DFT results

Task: estimate the r²SCAN result for an additional S atom in a-Ti₃₅Si₂₂N₄₃ (mean over cells) (remark: not checked against measurements; a site's energy may be too low, if the glass itself settled; a most stable site has a host atom moved to another place, and a lower one may have been missed; the glass itself settled at a site, which makes this unsure; the glass itself settled at a saddle, which makes this unsure; a learned potential made the glass).
Answer: ΔZPE of the diffusion activation energy -0.01 eV